According to PET-OMat-S (machine-learned potential), the chromium tin silicide Cr₂SnSi₃ (space group C2) has a polycrystalline shear modulus in the Voigt-Reuss-Hill approximation of 72.44 GPa, a Young's modulus (Voigt–Reuss–Hill average) of 188.7 GPa, a maximum zone-centre vibrational frequency of the computational cell of 418.3 cm⁻¹, a Poisson's ratio (Hill) of 0.302, a longitudinal acoustic velocity (polycrystalline average) of 6.431 km/s and an isotropic aggregate VS of 3.422 km/s.
According to PET-OMAD-S+D3(BJ) (machine-learned potential), the gallium aluminum selenide GaAlSe₃ (space group Cmc2₁) has a polycrystalline shear modulus in the Voigt-Reuss-Hill approximation of 20.45 GPa, a Young's modulus (Voigt–Reuss–Hill average) of 53.45 GPa, a maximum zone-centre vibrational frequency of the computational cell of 407.6 cm⁻¹ and a Poisson's ratio (Hill) of 0.307.
According to EAM (force field), Ni5CuAu3 (space group Imm2) has a polycrystalline shear modulus in the Voigt-Reuss-Hill approximation of 34.80 GPa, a Young's modulus (Voigt–Reuss–Hill average) of 95.45 GPa, a maximum zone-centre vibrational frequency of the computational cell of 225.4 cm⁻¹, a mixing enthalpy with respect to I4/mmm Ni₅Cu₄ and I4/mmm Ni₅Au₄ of -13.42 meV per atom, a Poisson's ratio (Hill) of 0.371 and a longitudinal acoustic velocity (polycrystalline average) of 3.569 km/s.
According to PET-OMat-S (machine-learned potential), Cu₄MnTe₃Se (space group Cm) has a polycrystalline shear modulus in the Voigt-Reuss-Hill approximation of 17.11 GPa, a Young's modulus (Voigt–Reuss–Hill average) of 46.36 GPa, a maximum zone-centre vibrational frequency of the computational cell of 218.7 cm⁻¹, a mixing enthalpy with respect to I-42m Cu₄MnSe₄ and I-42m Cu₄MnTe₄ of 3.513 meV per atom, a Poisson's ratio (Hill) of 0.355 and a longitudinal acoustic velocity (polycrystalline average) of 3.478 km/s.
At the PBEsol level, the strontium thorium chloride SrThCl₆ (space group R-3) shows a polycrystalline shear modulus in the Voigt-Reuss-Hill approximation of 5.76 GPa, a Young's modulus (Voigt–Reuss–Hill average) of 14.36 GPa, a single-crystal elastic constant C11 of 15.19 GPa, a single-crystal elastic constant C12 of 3.32 GPa and a single-crystal elastic constant C13 of 7.93 GPa.
At the r²SCAN level, CdHg₃SSe₃ (space group Amm2) shows a polycrystalline shear modulus in the Voigt-Reuss-Hill approximation of 13.91 GPa, a Young's modulus (Voigt–Reuss–Hill average) of 38.33 GPa, a mixing enthalpy with respect to Amm2 Cd₄SSe₃ and Amm2 Hg₄SSe₃ of -1.320 meV per atom, a Poisson's ratio (Hill) of 0.378, a longitudinal acoustic velocity (polycrystalline average) of 3.151 km/s and an isotropic aggregate VS of 1.396 km/s.
At the PBEsol level, MgCdSTe (space group Pmc2₁) shows a polycrystalline shear modulus in the Voigt-Reuss-Hill approximation of 14.10 GPa, a Young's modulus (Voigt–Reuss–Hill average) of 38.51 GPa, a Poisson's ratio (Hill) of 0.366, a longitudinal acoustic velocity (polycrystalline average) of 3.912 km/s, an isotropic aggregate VS of 1.801 km/s and an elastic Debye temperature θD of 198.2 K.
According to MACE-MPA-0 (machine-learned potential), Sr2Ru3O8 (space group C2/m) has a polycrystalline shear modulus in the Voigt-Reuss-Hill approximation of 21.57 GPa, a Young's modulus (Voigt–Reuss–Hill average) of 60.13 GPa, a Poisson's ratio (Hill) of 0.394, a longitudinal acoustic velocity (polycrystalline average) of 4.740 km/s, an isotropic aggregate VS of 1.984 km/s and an elastic Debye temperature θD of 276.3 K.
At the PET-OMat-S (machine-learned potential) level, Sc4Hf3Zr3Co4 (space group P-1) shows a polycrystalline shear modulus in the Voigt-Reuss-Hill approximation of 32.42 GPa, a Young's modulus (Voigt–Reuss–Hill average) of 86.67 GPa, a maximum zone-centre vibrational frequency of the computational cell of 200.9 cm⁻¹, a mixing enthalpy with respect to C2/m Sc₂Zr₃Co₂ and C2/m Sc₂Hf₃Co₂ of 1.271 meV per atom, a Poisson's ratio (Hill) of 0.337 and a longitudinal acoustic velocity (polycrystalline average) of 4.198 km/s.
At the rVV10 level, 2H-WS2 (space group P63/mmc) shows a polycrystalline shear modulus in the Voigt-Reuss-Hill approximation of 39.15 GPa, a Young's modulus (Voigt–Reuss–Hill average) of 96.52 GPa, a single-crystal elastic constant C11 of 226.7 GPa, a single-crystal elastic constant C12 of 53.20 GPa, a single-crystal elastic constant C13 of 12.98 GPa and a single-crystal elastic constant C33 of 57.68 GPa. As measured, WS2 (P63/mmc) has a Young's modulus of 302.4 GPa (monolayer).
According to EAM (force field), the Ti-Ni-Cu compound Ti₂Ni₃Cu (space group P-3m1) has a polycrystalline shear modulus in the Voigt-Reuss-Hill approximation of 27.44 GPa, a Young's modulus (Voigt–Reuss–Hill average) of 76.51 GPa, a single-crystal elastic constant C11 of 210.8 GPa, a single-crystal elastic constant C12 of 89.73 GPa, a single-crystal elastic constant C13 of 59.39 GPa and a single-crystal elastic constant C33 of 245.8 GPa.
At the PET-OMAD-S (machine-learned potential) level, La2RhPt3Si4 (space group P-4m2) shows a polycrystalline shear modulus in the Voigt-Reuss-Hill approximation of 50.79 GPa, a Young's modulus (Voigt–Reuss–Hill average) of 136.4 GPa, a single-crystal elastic constant C11 of 203.8 GPa, a single-crystal elastic constant C12 of 108.5 GPa, a single-crystal elastic constant C13 of 117.4 GPa and a single-crystal elastic constant C33 of 212.2 GPa.